DFT results

At the Boltzmann equation in the hybrid HSE06 level, Ra2BaNb2O8 (radium barium niobium oxide) [C2/c] (temperature: 300) shows an average fractional linewidth Γ/ω at T = 300 K from the HSE06 phonon BTE of 21.76 %.
According to Boltzmann equation in the hybrid HSE06, CrVO4-III (temperature: 300) has an average fractional linewidth Γ/ω at T = 300 K from the HSE06 phonon BTE of 0.66 % and a HSE06 BTE fraction of phonon thermal conductivity arising from intermode tunneling at 300 K of 0.88 %.
At the Boltzmann equation in the hybrid HSE06 level, Ni2SiO4 spinel (temperature: 300) shows an average fractional linewidth Γ/ω at T = 300 K from the HSE06 phonon BTE of 1.00 % and a HSE06 BTE fraction of phonon thermal conductivity arising from intermode tunneling at 300 K of 1.73 %.
According to Boltzmann equation in the hybrid HSE06, Cs2CuNbTe4 [Fddd] (temperature: 300) has an average fractional linewidth Γ/ω at T = 300 K from the HSE06 phonon BTE of 8.86 %.